Computed values

HfCuAl5 in P4/mmm | optB88-vdW | near-Fermi-level density of states (DOS, window half-width ≈ 0.4 eV): 0.419 states/eV per atom
TiMoB₄ in No. 191, neutral missing Mo atom, 24-atom host supercell | r²SCAN+SOC | near-Fermi-level density of states (DOS, window half-width ≈ 0.4 eV): 0.275 states/eV per atom
Hf₃Si₂ in No. 127, Pd substituting for Si, 4.17% Pd-doped | PBEsol | near-Fermi-level density of states (DOS, window half-width ≈ 0.4 eV): 0.669 states/eV per atom
Fe₂Pt₉Ag in No. 123 | PBEsol | near-Fermi-level density of states (DOS, window half-width ≈ 0.4 eV): 0.929 states/eV per atom | spin polarization near the Fermi level: -20.96 % | largest local magnetic moment (spin contribution): 3.265 μB
PtPd₃Au₂ in No. 123 | HSE12s | near-Fermi-level density of states (DOS, window half-width ≈ 0.4 eV): 0.751 states/eV per atom
L12 VPt₃, Al substituting for Pt, substitution level 1/24 | optPBE-vdW | near-Fermi-level density of states (DOS, window half-width ≈ 0.4 eV): 0.994 states/eV per atom | spin polarization near the Fermi level: 71.97 % | total magnetic moment per cell: 12.02 μB | largest local magnetic moment (spin contribution): 1.589 μB
LaPdP in No. 194, Pt substituting for Pd, substitution level 1/8 | HSEsol+SOC (remark: doubtful) | near-Fermi-level density of states (DOS, window half-width ≈ 0.4 eV): 0.211 states/eV per atom
CaPt₂AuO₆ in No. 12, F substituting for O (3-fold site), substitution level 1/18 | HSE06 | near-Fermi-level density of states (DOS, window half-width ≈ 0.4 eV): 0.193 states/eV per atom
HfTaNbC3 in P3m1 | HSE06 | near-Fermi-level density of states (DOS, window half-width ≈ 0.4 eV): 0.330 states/eV per atom
Fr₂PdAs in No. 38 | r2SCAN | near-Fermi-level density of states (DOS, window half-width ≈ 0.4 eV): 0.557 states/eV per atom
CaMg14Hf in P-6m2 | optPBE-vdW | near-Fermi-level density of states (DOS, window half-width ≈ 0.4 eV): 0.568 states/eV per atom
Hf₃TiC₂N₂ in No. 12, neutral N self-interstitial, 48-atom host supercell | r2SCAN | near-Fermi-level density of states (DOS, window half-width ≈ 0.4 eV): 0.275 states/eV per atom
Zr₂InN MAX phase, Bi substituting for In, substitution level 1/8 | LDA | near-Fermi-level density of states (DOS, window half-width ≈ 0.4 eV): 0.425 states/eV per atom
CdTaCu4 in F-43m | r2SCAN | near-Fermi-level density of states (DOS, window half-width ≈ 0.4 eV): 0.668 states/eV per atom
ZrTi₄VN₆ in No. 1, neutral vanadium antisite on the Ti site (site 2 of 4), 36-atom host supercell | r²SCAN+SOC | near-Fermi-level density of states (DOS, window half-width ≈ 0.4 eV): 0.410 states/eV per atom
AuAg₆In₂ in No. 12, neutral missing In atom, 36-atom host supercell | LDA | near-Fermi-level density of states (DOS, window half-width ≈ 0.4 eV): 0.289 states/eV per atom
RaPtBiO₆ in No. 149, neutral missing O atom, 27-atom host supercell | N12 | near-Fermi-level density of states (DOS, window half-width ≈ 0.4 eV): 0.553 states/eV per atom
Nb₅Ir₇ in No. 25, Ag substituting for Ir (site 5 of 5), substitution level 1/14 | HSE06 | near-Fermi-level density of states (DOS, window half-width ≈ 0.4 eV): 0.629 states/eV per atom
B20 NiSi in P213, Cr substituting for Si, 1 in 16 | HSE06 | near-Fermi-level density of states (DOS, window half-width ≈ 0.4 eV): 0.217 states/eV per atom | spin polarization near the Fermi level: 1.04 % | total magnetic moment per cell: 4.611 μB | largest local magnetic moment (spin contribution): 3.665 μB
Ir2Cu3Al3 in P3m1, neutral Cu vacancy (next to 4 Al, 3 Cu and 4 Ir), 32-atom cell | r2SCAN | near-Fermi-level density of states (DOS, window half-width ≈ 0.4 eV): 0.357 states/eV per atom
SrCo₂PAs in No. 107, Rh substituting for Co, substitution level 1/10 | r2SCAN | near-Fermi-level density of states (DOS, window half-width ≈ 0.4 eV): 0.517 states/eV per atom | spin polarization near the Fermi level: 22.00 % | total magnetic moment per cell: 5.811 μB | largest local magnetic moment (spin contribution): 0.694 μB
Hf2AsP in P63/mmc | rVV10 | near-Fermi-level density of states (DOS, window half-width ≈ 0.4 eV): 0.256 states/eV per atom
TaReS₄ in No. 2, Cl substituting for S (site 3 of 4), substitution level 1/24 | MGGAC | near-Fermi-level density of states (DOS, window half-width ≈ 0.4 eV): 0.226 states/eV per atom
Ni₅GeS₂ in No. 139, neutral Ni antisite on the Ge site, 32-atom host supercell | r2SCAN | near-Fermi-level density of states (DOS, window half-width ≈ 0.4 eV): 0.575 states/eV per atom | spin polarization near the Fermi level: -8.72 % | total magnetic moment per cell: 5.831 μB | largest local magnetic moment (spin contribution): 1.107 μB